First-principles data

crystal & symmetry & system & theory & result \\
\hline
PdAuSi & P$\bar{6}$2m & face: (0 0 1) & a learned potential, on slabs that it relaxed and DFT didn't & weighted surface energy ⟨γ⟩ from the Wulff construction (slabs optimised with an ML potential, not with DFT) 1.13 J m⁻²; fractional contribution of the dominant facet family to the Wulff surface area, using MLFF-relaxed rather than DFT-relaxed slabs 63 %; flatness of the equilibrium crystal shape from slabs relaxed with a machine-learning potential rather than DFT 1.08; equilibrium crystal shape (ECS) elongation from MLFF-relaxed slabs without DFT relaxation 1; sphericity of the equilibrium crystal shape from slabs relaxed with a machine-learning potential rather than DFT 0.95; relative area of the {001} form in the equilibrium morphology (slabs optimised with a machine-learning force field, not by DFT) 0.00 % \\
MgIn2Te4 & I-4 & - & a learned potential, on slabs that it relaxed and DFT didn't & weighted surface energy ⟨γ⟩ from the Wulff construction (slabs optimised with an ML potential, not with DFT) 0.55 J m⁻²; fractional contribution of the dominant facet family to the Wulff surface area, using MLFF-relaxed rather than DFT-relaxed slabs 38 %; flatness of the equilibrium crystal shape from slabs relaxed with a machine-learning potential rather than DFT 1; equilibrium crystal shape (ECS) elongation from MLFF-relaxed slabs without DFT relaxation 1.07; sphericity of the equilibrium crystal shape from slabs relaxed with a machine-learning potential rather than DFT 0.96 \\
X1-LSO & - & - & a learned potential, on slabs that it relaxed and DFT didn't & weighted surface energy ⟨γ⟩ from the Wulff construction (slabs optimised with an ML potential, not with DFT) 1.12 J m⁻²; fractional contribution of the dominant facet family to the Wulff surface area, using MLFF-relaxed rather than DFT-relaxed slabs 34 %; flatness of the equilibrium crystal shape from slabs relaxed with a machine-learning potential rather than DFT 1.16; equilibrium crystal shape (ECS) elongation from MLFF-relaxed slabs without DFT relaxation 1.42; sphericity of the equilibrium crystal shape from slabs relaxed with a machine-learning potential rather than DFT 0.86 \\
Mg5Hg3 & P63/mcm & face: (0 0 1) & a learned potential, on slabs that it relaxed and DFT didn't & weighted surface energy ⟨γ⟩ from the Wulff construction (slabs optimised with an ML potential, not with DFT) 0.86 J m⁻²; fractional contribution of the dominant facet family to the Wulff surface area, using MLFF-relaxed rather than DFT-relaxed slabs 24 %; flatness of the equilibrium crystal shape from slabs relaxed with a machine-learning potential rather than DFT 1.21; equilibrium crystal shape (ECS) elongation from MLFF-relaxed slabs without DFT relaxation 1; sphericity of the equilibrium crystal shape from slabs relaxed with a machine-learning potential rather than DFT 0.97; relative area of the {001} form in the equilibrium morphology (slabs optimised with a machine-learning force field, not by DFT) 0.00 % \\
TiCd$_2$ & P$\bar{3}$m1 & face: (0 0 1) & a learned potential, on slabs that it relaxed and DFT didn't & weighted surface energy ⟨γ⟩ from the Wulff construction (slabs optimised with an ML potential, not with DFT) 1.03 J m⁻²; fractional contribution of the dominant facet family to the Wulff surface area, using MLFF-relaxed rather than DFT-relaxed slabs 52 %; flatness of the equilibrium crystal shape from slabs relaxed with a machine-learning potential rather than DFT 1; equilibrium crystal shape (ECS) elongation from MLFF-relaxed slabs without DFT relaxation 1.03; sphericity of the equilibrium crystal shape from slabs relaxed with a machine-learning potential rather than DFT 0.92; relative area of the {001} form in the equilibrium morphology (slabs optimised with a machine-learning force field, not by DFT) 17 % \\
silver antimony selenide & Pnma & - & a learned potential, on slabs that it relaxed and DFT didn't & weighted surface energy ⟨γ⟩ from the Wulff construction (slabs optimised with an ML potential, not with DFT) 0.37 J m⁻²; fractional contribution of the dominant facet family to the Wulff surface area, using MLFF-relaxed rather than DFT-relaxed slabs 30 %; flatness of the equilibrium crystal shape from slabs relaxed with a machine-learning potential rather than DFT 1.03; equilibrium crystal shape (ECS) elongation from MLFF-relaxed slabs without DFT relaxation 1.08; sphericity of the equilibrium crystal shape from slabs relaxed with a machine-learning potential rather than DFT 0.93 \\
Cs2SrSb4O12 & R-3 & - & a learned potential, on slabs that it relaxed and DFT didn't & weighted surface energy ⟨γ⟩ from the Wulff construction (slabs optimised with an ML potential, not with DFT) 0.21 J m⁻²; fractional contribution of the dominant facet family to the Wulff surface area, using MLFF-relaxed rather than DFT-relaxed slabs 84 %; flatness of the equilibrium crystal shape from slabs relaxed with a machine-learning potential rather than DFT 9.49; equilibrium crystal shape (ECS) elongation from MLFF-relaxed slabs without DFT relaxation 1; sphericity of the equilibrium crystal shape from slabs relaxed with a machine-learning potential rather than DFT 0.45 \\
Mn2SiN3 & Cmc21 & - & a learned potential, on slabs that it relaxed and DFT didn't & weighted surface energy ⟨γ⟩ from the Wulff construction (slabs optimised with an ML potential, not with DFT) 1.56 J m⁻²; fractional contribution of the dominant facet family to the Wulff surface area, using MLFF-relaxed rather than DFT-relaxed slabs 33 %; flatness of the equilibrium crystal shape from slabs relaxed with a machine-learning potential rather than DFT 1.03; equilibrium crystal shape (ECS) elongation from MLFF-relaxed slabs without DFT relaxation 1.12; sphericity of the equilibrium crystal shape from slabs relaxed with a machine-learning potential rather than DFT 0.90 \\
Cu$_2$Ge$_2$Se$_3$ & I2$_1$3 & - & a learned potential, on slabs that it relaxed and DFT didn't & weighted surface energy ⟨γ⟩ from the Wulff construction (slabs optimised with an ML potential, not with DFT) 0.47 J m⁻²; fractional contribution of the dominant facet family to the Wulff surface area, using MLFF-relaxed rather than DFT-relaxed slabs 40 %; flatness of the equilibrium crystal shape from slabs relaxed with a machine-learning potential rather than DFT 1; equilibrium crystal shape (ECS) elongation from MLFF-relaxed slabs without DFT relaxation 1; sphericity of the equilibrium crystal shape from slabs relaxed with a machine-learning potential rather than DFT 0.96 \\
Fe$_4$SnSe$_9$ & P$\bar{1}$ & - & a learned potential, on slabs that it relaxed and DFT didn't & weighted surface energy ⟨γ⟩ from the Wulff construction (slabs optimised with an ML potential, not with DFT) 0.53 J m⁻²; fractional contribution of the dominant facet family to the Wulff surface area, using MLFF-relaxed rather than DFT-relaxed slabs 63 %; flatness of the equilibrium crystal shape from slabs relaxed with a machine-learning potential rather than DFT 3.11; equilibrium crystal shape (ECS) elongation from MLFF-relaxed slabs without DFT relaxation 1.04; sphericity of the equilibrium crystal shape from slabs relaxed with a machine-learning potential rather than DFT 0.72 \\
NaNi3O6 & C2/m & - & a learned potential, on slabs that it relaxed and DFT didn't & weighted surface energy ⟨γ⟩ from the Wulff construction (slabs optimised with an ML potential, not with DFT) 0.84 J m⁻²; fractional contribution of the dominant facet family to the Wulff surface area, using MLFF-relaxed rather than DFT-relaxed slabs 39 %; flatness of the equilibrium crystal shape from slabs relaxed with a machine-learning potential rather than DFT 1.91; equilibrium crystal shape (ECS) elongation from MLFF-relaxed slabs without DFT relaxation 1.02; sphericity of the equilibrium crystal shape from slabs relaxed with a machine-learning potential rather than DFT 0.83 \\
AlVO4 & I-43d & - & a learned potential, on slabs that it relaxed and DFT didn't & weighted surface energy ⟨γ⟩ from the Wulff construction (slabs optimised with an ML potential, not with DFT) 0.89 J m⁻²; fractional contribution of the dominant facet family to the Wulff surface area, using MLFF-relaxed rather than DFT-relaxed slabs 53 %; flatness of the equilibrium crystal shape from slabs relaxed with a machine-learning potential rather than DFT 1; equilibrium crystal shape (ECS) elongation from MLFF-relaxed slabs without DFT relaxation 1; sphericity of the equilibrium crystal shape from slabs relaxed with a machine-learning potential rather than DFT 0.95 \\
Cs$_3$Ga$_{13}$As$_{10}$ & R$\bar{3}$ & - & a learned potential, on slabs that it relaxed and DFT didn't & weighted surface energy ⟨γ⟩ from the Wulff construction (slabs optimised with an ML potential, not with DFT) 0.66 J m⁻²; fractional contribution of the dominant facet family to the Wulff surface area, using MLFF-relaxed rather than DFT-relaxed slabs 19 %; flatness of the equilibrium crystal shape from slabs relaxed with a machine-learning potential rather than DFT 1.08; equilibrium crystal shape (ECS) elongation from MLFF-relaxed slabs without DFT relaxation 1; sphericity of the equilibrium crystal shape from slabs relaxed with a machine-learning potential rather than DFT 0.96 \\
LiHg$_2$AlO$_4$ & P2/c & - & a learned potential, on slabs that it relaxed and DFT didn't & weighted surface energy ⟨γ⟩ from the Wulff construction (slabs optimised with an ML potential, not with DFT) 0.87 J m⁻²; fractional contribution of the dominant facet family to the Wulff surface area, using MLFF-relaxed rather than DFT-relaxed slabs 21 %; flatness of the equilibrium crystal shape from slabs relaxed with a machine-learning potential rather than DFT 1.26; equilibrium crystal shape (ECS) elongation from MLFF-relaxed slabs without DFT relaxation 1.37; sphericity of the equilibrium crystal shape from slabs relaxed with a machine-learning potential rather than DFT 0.91 \\
ZrAsP & P4/nmm & - & a learned potential, on slabs that it relaxed and DFT didn't & weighted surface energy ⟨γ⟩ from the Wulff construction (slabs optimised with an ML potential, not with DFT) 1.33 J m⁻²; fractional contribution of the dominant facet family to the Wulff surface area, using MLFF-relaxed rather than DFT-relaxed slabs 47 %; flatness of the equilibrium crystal shape from slabs relaxed with a machine-learning potential rather than DFT 1.25; equilibrium crystal shape (ECS) elongation from MLFF-relaxed slabs without DFT relaxation 1; sphericity of the equilibrium crystal shape from slabs relaxed with a machine-learning potential rather than DFT 0.93 \\
Co4NbTe4 & I4/m & - & a learned potential, on slabs that it relaxed and DFT didn't & weighted surface energy ⟨γ⟩ from the Wulff construction (slabs optimised with an ML potential, not with DFT) 0.51 J m⁻²; fractional contribution of the dominant facet family to the Wulff surface area, using MLFF-relaxed rather than DFT-relaxed slabs 69 %; flatness of the equilibrium crystal shape from slabs relaxed with a machine-learning potential rather than DFT 1; equilibrium crystal shape (ECS) elongation from MLFF-relaxed slabs without DFT relaxation 2.36; sphericity of the equilibrium crystal shape from slabs relaxed with a machine-learning potential rather than DFT 0.82 \\
Bi$_2$MgO$_4$ & P4$_2$/mbc & - & a learned potential, on slabs that it relaxed and DFT didn't & weighted surface energy ⟨γ⟩ from the Wulff construction (slabs optimised with an ML potential, not with DFT) 0.62 J m⁻²; fractional contribution of the dominant facet family to the Wulff surface area, using MLFF-relaxed rather than DFT-relaxed slabs 61 %; flatness of the equilibrium crystal shape from slabs relaxed with a machine-learning potential rather than DFT 1; equilibrium crystal shape (ECS) elongation from MLFF-relaxed slabs without DFT relaxation 1.62; sphericity of the equilibrium crystal shape from slabs relaxed with a machine-learning potential rather than DFT 0.88 \\
Bi$_6$Zr$_5$Se$_{16}$ & C2/m & - & a learned potential, on slabs that it relaxed and DFT didn't & weighted surface energy ⟨γ⟩ from the Wulff construction (slabs optimised with an ML potential, not with DFT) 0.44 J m⁻²; fractional contribution of the dominant facet family to the Wulff surface area, using MLFF-relaxed rather than DFT-relaxed slabs 38 %; flatness of the equilibrium crystal shape from slabs relaxed with a machine-learning potential rather than DFT 1.64; equilibrium crystal shape (ECS) elongation from MLFF-relaxed slabs without DFT relaxation 1.09; sphericity of the equilibrium crystal shape from slabs relaxed with a machine-learning potential rather than DFT 0.88 \\
niobium pentoxide & Pmmn & - & a learned potential, on slabs that it relaxed and DFT didn't & weighted surface energy ⟨γ⟩ from the Wulff construction (slabs optimised with an ML potential, not with DFT) 0.91 J m⁻²; fractional contribution of the dominant facet family to the Wulff surface area, using MLFF-relaxed rather than DFT-relaxed slabs 27 %; flatness of the equilibrium crystal shape from slabs relaxed with a machine-learning potential rather than DFT 1.11; equilibrium crystal shape (ECS) elongation from MLFF-relaxed slabs without DFT relaxation 1.29; sphericity of the equilibrium crystal shape from slabs relaxed with a machine-learning potential rather than DFT 0.91 \\
Zr$_5$In$_4$ & P4/mmm & - & a learned potential, on slabs that it relaxed and DFT didn't & weighted surface energy ⟨γ⟩ from the Wulff construction (slabs optimised with an ML potential, not with DFT) 1.61 J m⁻²; fractional contribution of the dominant facet family to the Wulff surface area, using MLFF-relaxed rather than DFT-relaxed slabs 53 %; flatness of the equilibrium crystal shape from slabs relaxed with a machine-learning potential rather than DFT 1; equilibrium crystal shape (ECS) elongation from MLFF-relaxed slabs without DFT relaxation 1.15; sphericity of the equilibrium crystal shape from slabs relaxed with a machine-learning potential rather than DFT 0.93 \\
Y2Mg2Ru & I4/mmm & - & a learned potential, on slabs that it relaxed and DFT didn't & weighted surface energy ⟨γ⟩ from the Wulff construction (slabs optimised with an ML potential, not with DFT) 1.13 J m⁻²; fractional contribution of the dominant facet family to the Wulff surface area, using MLFF-relaxed rather than DFT-relaxed slabs 30 %; flatness of the equilibrium crystal shape from slabs relaxed with a machine-learning potential rather than DFT 1.44; equilibrium crystal shape (ECS) elongation from MLFF-relaxed slabs without DFT relaxation 1; sphericity of the equilibrium crystal shape from slabs relaxed with a machine-learning potential rather than DFT 0.93 \\
LiMg$_2$Ni$_3$ & P6$_3$/mmc & face: (0 0 1) & a learned potential, on slabs that it relaxed and DFT didn't & weighted surface energy ⟨γ⟩ from the Wulff construction (slabs optimised with an ML potential, not with DFT) 1.41 J m⁻²; fractional contribution of the dominant facet family to the Wulff surface area, using MLFF-relaxed rather than DFT-relaxed slabs 20 %; flatness of the equilibrium crystal shape from slabs relaxed with a machine-learning potential rather than DFT 1.05; equilibrium crystal shape (ECS) elongation from MLFF-relaxed slabs without DFT relaxation 1; sphericity of the equilibrium crystal shape from slabs relaxed with a machine-learning potential rather than DFT 0.98; relative area of the {001} form in the equilibrium morphology (slabs optimised with a machine-learning force field, not by DFT) 13 % \\
Fe$_4$BSb$_2$ & I4/mcm & - & a learned potential, on slabs that it relaxed and DFT didn't & weighted surface energy ⟨γ⟩ from the Wulff construction (slabs optimised with an ML potential, not with DFT) 0.96 J m⁻²; fractional contribution of the dominant facet family to the Wulff surface area, using MLFF-relaxed rather than DFT-relaxed slabs 69 %; flatness of the equilibrium crystal shape from slabs relaxed with a machine-learning potential rather than DFT 1; equilibrium crystal shape (ECS) elongation from MLFF-relaxed slabs without DFT relaxation 1.71; sphericity of the equilibrium crystal shape from slabs relaxed with a machine-learning potential rather than DFT 0.84 \\
RbY$_5$Te$_{14}$ & P2$_1$/m & - & a learned potential, on slabs that it relaxed and DFT didn't & weighted surface energy ⟨γ⟩ from the Wulff construction (slabs optimised with an ML potential, not with DFT) 0.36 J m⁻²; fractional contribution of the dominant facet family to the Wulff surface area, using MLFF-relaxed rather than DFT-relaxed slabs 52 %; flatness of the equilibrium crystal shape from slabs relaxed with a machine-learning potential rather than DFT 2.36; equilibrium crystal shape (ECS) elongation from MLFF-relaxed slabs without DFT relaxation 1.02; sphericity of the equilibrium crystal shape from slabs relaxed with a machine-learning potential rather than DFT 0.81 \\
Ca$_3$GaN$_3$ & P6$_3$/m & - & a learned potential, on slabs that it relaxed and DFT didn't & weighted surface energy ⟨γ⟩ from the Wulff construction (slabs optimised with an ML potential, not with DFT) 1.06 J m⁻²; fractional contribution of the dominant facet family to the Wulff surface area, using MLFF-relaxed rather than DFT-relaxed slabs 40 %; flatness of the equilibrium crystal shape from slabs relaxed with a machine-learning potential rather than DFT 1.51; equilibrium crystal shape (ECS) elongation from MLFF-relaxed slabs without DFT relaxation 1; sphericity of the equilibrium crystal shape from slabs relaxed with a machine-learning potential rather than DFT 0.88 \\
BaLa$_8$ & P$\bar{3}$ & - & a learned potential, on slabs that it relaxed and DFT didn't & weighted surface energy ⟨γ⟩ from the Wulff construction (slabs optimised with an ML potential, not with DFT) 0.63 J m⁻²; fractional contribution of the dominant facet family to the Wulff surface area, using MLFF-relaxed rather than DFT-relaxed slabs 47 %; flatness of the equilibrium crystal shape from slabs relaxed with a machine-learning potential rather than DFT 2.07; equilibrium crystal shape (ECS) elongation from MLFF-relaxed slabs without DFT relaxation 1; sphericity of the equilibrium crystal shape from slabs relaxed with a machine-learning potential rather than DFT 0.85 \\
WMn$_4$Pb$_4$ & C2/m & - & a learned potential, on slabs that it relaxed and DFT didn't & weighted surface energy ⟨γ⟩ from the Wulff construction (slabs optimised with an ML potential, not with DFT) 0.55 J m⁻²; fractional contribution of the dominant facet family to the Wulff surface area, using MLFF-relaxed rather than DFT-relaxed slabs 36 %; flatness of the equilibrium crystal shape from slabs relaxed with a machine-learning potential rather than DFT 1.02; equilibrium crystal shape (ECS) elongation from MLFF-relaxed slabs without DFT relaxation 1.89; sphericity of the equilibrium crystal shape from slabs relaxed with a machine-learning potential rather than DFT 0.84 \\
Be$_8$Se$_9$ & Cm & - & a learned potential, on slabs that it relaxed and DFT didn't & weighted surface energy ⟨γ⟩ from the Wulff construction (slabs optimised with an ML potential, not with DFT) 0.49 J m⁻²; fractional contribution of the dominant facet family to the Wulff surface area, using MLFF-relaxed rather than DFT-relaxed slabs 57 %; flatness of the equilibrium crystal shape from slabs relaxed with a machine-learning potential rather than DFT 2.35; equilibrium crystal shape (ECS) elongation from MLFF-relaxed slabs without DFT relaxation 1.47; sphericity of the equilibrium crystal shape from slabs relaxed with a machine-learning potential rather than DFT 0.75 \\
K$_2$Zn$_2$PdO$_4$ & P4$_2$/m & - & a learned potential, on slabs that it relaxed and DFT didn't & weighted surface energy ⟨γ⟩ from the Wulff construction (slabs optimised with an ML potential, not with DFT) 0.64 J m⁻²; fractional contribution of the dominant facet family to the Wulff surface area, using MLFF-relaxed rather than DFT-relaxed slabs 57 %; flatness of the equilibrium crystal shape from slabs relaxed with a machine-learning potential rather than DFT 1; equilibrium crystal shape (ECS) elongation from MLFF-relaxed slabs without DFT relaxation 1.6; sphericity of the equilibrium crystal shape from slabs relaxed with a machine-learning potential rather than DFT 0.88 \\
KNiV3O9 & P-6c2 & - & a learned potential, on slabs that it relaxed and DFT didn't & weighted surface energy ⟨γ⟩ from the Wulff construction (slabs optimised with an ML potential, not with DFT) 0.51 J m⁻²; fractional contribution of the dominant facet family to the Wulff surface area, using MLFF-relaxed rather than DFT-relaxed slabs 74 %; flatness of the equilibrium crystal shape from slabs relaxed with a machine-learning potential rather than DFT 1.4; equilibrium crystal shape (ECS) elongation from MLFF-relaxed slabs without DFT relaxation 1; sphericity of the equilibrium crystal shape from slabs relaxed with a machine-learning potential rather than DFT 0.92 \\
potassium orthovanadate & P2$_1$3 & - & a learned potential, on slabs that it relaxed and DFT didn't & weighted surface energy ⟨γ⟩ from the Wulff construction (slabs optimised with an ML potential, not with DFT) 0.41 J m⁻²; fractional contribution of the dominant facet family to the Wulff surface area, using MLFF-relaxed rather than DFT-relaxed slabs 81 %; flatness of the equilibrium crystal shape from slabs relaxed with a machine-learning potential rather than DFT 1; equilibrium crystal shape (ECS) elongation from MLFF-relaxed slabs without DFT relaxation 1; sphericity of the equilibrium crystal shape from slabs relaxed with a machine-learning potential rather than DFT 0.94 \\
tantalum monosulfide & P$\bar{6}$m2 & face: (0 0 1) & a learned potential, on slabs that it relaxed and DFT didn't & weighted surface energy ⟨γ⟩ from the Wulff construction (slabs optimised with an ML potential, not with DFT) 1.24 J m⁻²; fractional contribution of the dominant facet family to the Wulff surface area, using MLFF-relaxed rather than DFT-relaxed slabs 43 %; flatness of the equilibrium crystal shape from slabs relaxed with a machine-learning potential rather than DFT 1.3; equilibrium crystal shape (ECS) elongation from MLFF-relaxed slabs without DFT relaxation 1; sphericity of the equilibrium crystal shape from slabs relaxed with a machine-learning potential rather than DFT 0.95; relative area of the {001} form in the equilibrium morphology (slabs optimised with a machine-learning force field, not by DFT) 23 % \\